{"compound": "GaB5N4P2", "space_group": "Amm2", "method": "MACE-MPA-0+D3(BJ) (machine-learned potential)", "remark": "doubtful: it relaxed to a cell whose proportions differ from the given one's by over 8%", "lowest optical phonon at the zone centre (negative if imaginary) [cm⁻¹]": -132.1}